formula  case  functional  remark  result
a-SiO₂ with an OH site density of 4.1 sites/nm²  MoO2Cl2 adsorbed on a full inhibitor layer of (3-aminopropyl)triethoxysilane (bound by APTES + H* → SiC7H18NO2* + C2H6O; 1.4 per nm²), 1.45 nm² cell, gas at 10 Pa  transition-state theory on rev-vdW-DF2//r2SCAN+rVV10  not checked against measurements; one patch of a glass that a learned potential made; the slab has a lower form; with estimated vibrations  log10 of the equilibrium fractional coverage by the intact molecule, ignoring reactions (400 °C) -8.5
amorphous HfO2 with 6.7 OH per nm²  butyl(dimethylamino)dimethylsilane adsorbed, 1.19 nm² cell, gas at 10 Pa  transition-state theory on HSE06-D3(BJ)//r2SCAN+rVV10  not checked against measurements; crowded by its periodic images; one patch of a glass that a learned potential made  log10 of the equilibrium fractional coverage by the intact molecule, ignoring reactions (250 °C) -2.1
amorphous Si₃N₄ surface with 4.3 NH₂ nm⁻² and 4.3 NH nm⁻²  SiH3Cl adsorbed, 1.16 nm² cell, gas at 10 Pa  transition-state theory on ωB97M-V//r2SCAN+rVV10  not checked against measurements; one patch of a glass that a learned potential made; the slab has a lower form  log10 of the equilibrium fractional coverage by the intact molecule, ignoring reactions (250 °C) -5.3
bare W(110) surface  MoF6 adsorbed on a full inhibitor layer of butanethiol (bound by BuSH → C4H9* + S* + ½ H2; 2.7 per nm²), less one molecule per cell,, 1.48 nm² cell, gas at 10 Pa  transition-state theory on rev-vdW-DF2//r2SCAN+rVV10  not checked against measurements; with estimated vibrations  log10 of the equilibrium fractional coverage by the intact molecule, ignoring reactions (400 °C) 0.0
bare Ru(0001)  (cyclopentadienyl)trimethoxohafnium adsorbed on a full inhibitor layer of acetylacetone (enol) (bound by Hacac → C5H7O2* + ½ H2; 2.5 per nm²), 1.57 nm² cell, gas at 10 Pa  transition-state theory on r2SCAN+rVV10  not checked against measurements; with estimated vibrations  log10 of the equilibrium fractional coverage by the intact molecule, ignoring reactions (250 °C) -6.6
a-Al₂O₃ with an OH site density of 7.2 sites/nm²  MoO2Br2 adsorbed on a full inhibitor layer of aniline (bound by aniline + OH* → C6H6N* + H2O; 4.5 per nm²), less one molecule per cell,, 1.11 nm² cell, gas at 10 Pa  transition-state theory on rev-vdW-DF2//r2SCAN+rVV10  not checked against measurements; one patch of a glass that a learned potential made; the slab has a lower form; with estimated vibrations  log10 of the equilibrium fractional coverage by the intact molecule, ignoring reactions (400 °C) -10.2
clean TiN(100)  RuO4 adsorbed on a full inhibitor layer of ethanol (bound by EtOH → C2H5O* + ½ H2; 6.7 per nm²), 1.78 nm² cell, gas at 10 Pa  transition-state theory on rev-vdW-DF2//r2SCAN+rVV10  not checked against measurements; its electronic state is in doubt; the adsorbed precursor is ionized, so this holds only at about one per cell; with estimated vibrations  log10 of the equilibrium fractional coverage by the intact molecule, ignoring reactions (250 °C) -3.3
amorphous Ta2O5 with 4.7 OH per nm²  bis(ethylcyclopentadienyl)ruthenium adsorbed on a full inhibitor layer of butylphosphonic acid (bound by BuPO3H2 + OH* → PC4H10O3* + H2O; 4.7 per nm²), less one molecule per cell,, 1.27 nm² cell, gas at 10 Pa  transition-state theory on r2SCAN+rVV10  not checked against measurements; one patch of a glass that a learned potential made; the reference layer relaxed to a lower form; the slab has a lower form; with estimated vibrations  log10 of the equilibrium fractional coverage by the intact molecule, ignoring reactions (250 °C) -8.0
bare Cu(111)  (cyclopentadienyl)tris(dimethylamido)hafnium adsorbed on a full inhibitor layer of HCOOH (bound by HCOOH → CHO2* + ½ H2; 6.7 per nm²), less one molecule per cell,, 1.48 nm² cell, gas at 10 Pa  transition-state theory on r2SCAN+rVV10  not checked against measurements; the inhibitors move aside, over an unknown barrier; with estimated vibrations  log10 of the equilibrium fractional coverage by the intact molecule, ignoring reactions (250 °C) -5.6
a-TiO₂ with an OH site density of 4.1 sites/nm²  MoO2Cl2 adsorbed on a full inhibitor layer of acetic acid (bound by AcOH + OH* → C2H3O2* + H2O; 4.1 per nm²), less one molecule per cell,, 1.46 nm² cell, gas at 10 Pa  transition-state theory on ωB97M-V//r2SCAN+rVV10  not checked against measurements; one patch of a glass that a learned potential made; with estimated vibrations  log10 of the equilibrium fractional coverage by the intact molecule, ignoring reactions (400 °C) -6.5
a-WO₃ surface (4.1 OH nm⁻²) representing the native oxide of tungsten  MoO2Cl2 adsorbed, 1.46 nm² cell, gas at 10 Pa  transition-state theory on optB88-vdW//r2SCAN+rVV10  not checked against measurements; one patch of a glass that a learned potential made  log10 of the equilibrium fractional coverage by the intact molecule, ignoring reactions (250 °C) -6.5